1. amorphous SiO2 with a surface OH density of 4.1 nm⁻², etch step (*O)2SiCl2 + HCl(g) + H2O(g) → (*O)SiCl3 + *OH + H2O(g) (HCl breaking the Si-O back bond, with H2O as the proton's relay; once the site has reacted with 1 HCl), at the Si that starts bonded to O at 1.60, O at 1.61, Cl at 2.02 and Cl at 2.04 Å, whose 1.61 Å bond breaks, 1.45 nm² cell: HSE06-D3(BJ)//r2SCAN+rVV10 (remark: not checked against measurements; one patch of a glass that a learned potential made; one site of one small amorphous model; the surface is metastable, as it has a lower form) co-adsorption energy of both molecules before reaction (negative if bound) -1.20 eV, reaction energy (from the separated reactants to the separated products) -0.13 eV, reaction energy (from the separated reactants to the adsorbed products, before desorption) -0.66 eV, desorption energy of the gaseous product 0.53 eV